gaseous SiMe2, name: dimethylsilicon by CCSD(T)//ωB97X-D3(BJ) (remark: not checked against measurements) → vertical ionization energy 8.30 eV, adiabatic ionization energy 7.85 eV, vertical electron affinity 0.30 eV, anion vertical detachment energy 0.50 eV
gaseous ReO2Cl2, name: dichlorodioxorhenium by ωB97M-V//ωB97X-D3(BJ) (remark: not checked against measurements; unsure, as CCSD(T) disagrees) → vertical ionization energy 9.54 eV
gaseous SnF3, name: tin trifluoride by PBE0-D3(BJ)//ωB97X-D3(BJ) (remark: not checked against measurements) → vertical ionization energy 11.20 eV, adiabatic ionization energy 10.16 eV, vertical electron affinity 3.42 eV, adiabatic electron affinity 4.02 eV, anion vertical detachment energy 4.48 eV
gaseous OCH3, name: methoxy radical by CCSD(T)//ωB97X-D3(BJ) (remark: not checked against measurements) → vertical ionization energy 10.87 eV, adiabatic ionization energy (the cation is rearranged) 7.14 eV, vertical electron affinity 1.36 eV, anion vertical detachment energy 1.68 eV
gaseous Te(NH2), name: amidotellurium by B2GP-PLYP-D3(BJ)//ωB97X-D3(BJ) (remark: not checked against measurements) → vertical ionization energy 8.13 eV, vertical electron affinity 1.13 eV, adiabatic electron affinity 1.51 eV, anion vertical detachment energy 1.61 eV
gaseous RuF3(OH), name: trifluoro(hydroxo)ruthenium by r2SCAN-D4//ωB97X-D3(BJ) (remark: not checked against measurements; a ground state's spin is unsure) → vertical ionization energy 11.27 eV, adiabatic ionization energy 10.34 eV, vertical electron affinity 3.24 eV, adiabatic electron affinity 3.61 eV
gaseous PtOF, name: fluorooxoplatinum by B2GP-PLYP-D3(BJ)//ωB97X-D3(BJ) (remark: not checked against measurements; a ground state's spin is unsure) → vertical ionization energy 11.52 eV, vertical electron affinity 3.71 eV, adiabatic electron affinity 3.74 eV
gaseous Zr(OH)2, name: dihydroxozirconium by CCSD(T)//ωB97X-D3(BJ) (remark: not checked against measurements; a ground state's spin is unsure; not a one-electron transition, so may not be a spectrum's first strong band) → vertical ionization energy 6.50 eV
gaseous GeH2Cl2, name: dichlorogermane by r2SCAN-D4//ωB97X-D3(BJ) (remark: this method's mean absolute error is over its lab check's limit) → vertical ionization energy 10.88 eV
gaseous CClBr3, name: tribromochloromethane by PBE0-D3(BJ)//ωB97X-D3(BJ) → vertical ionization energy 10.03 eV
gaseous SnH2Br2, name: dibromodihydridotin by ωB97M-V//ωB97X-D3(BJ) (remark: not checked against measurements) → vertical ionization energy 10.60 eV, adiabatic ionization energy 9.93 eV, vertical electron affinity 0.00 eV, adiabatic electron affinity 1.57 eV, anion vertical detachment energy 3.07 eV
gaseous Hf(NHMe)(OMe)3, name: trimethoxo(methylamido)hafnium by r2SCAN-D4//ωB97X-D3(BJ) (remark: not checked against measurements) → vertical ionization energy 7.74 eV, adiabatic ionization energy 7.38 eV
gaseous GaHCl2, name: dichlorohydridogallium by ωB97M-V//ωB97X-D3(BJ) → vertical ionization energy 11.64 eV
gaseous Ir(hfac)(C2H4)2, name: bis(ethylene)(hexafluoroacetylacetonato)iridium by r2SCAN-D4//ωB97X-D3(BJ) (remark: not checked against measurements) → vertical ionization energy 7.79 eV, adiabatic ionization energy 7.65 eV, vertical electron affinity 1.47 eV, adiabatic electron affinity 1.98 eV, anion vertical detachment energy 2.18 eV
gaseous PFCl, name: chlorofluorophosphorus by r2SCAN-D4//ωB97X-D3(BJ) (remark: not checked against measurements) → vertical ionization energy 8.99 eV, adiabatic ionization energy 8.83 eV, vertical electron affinity 0.77 eV, adiabatic electron affinity 1.02 eV, anion vertical detachment energy 1.22 eV
gaseous HF, name: hydrogen fluoride by B2GP-PLYP-D3(BJ)//ωB97X-D3(BJ) → vertical ionization energy 16.13 eV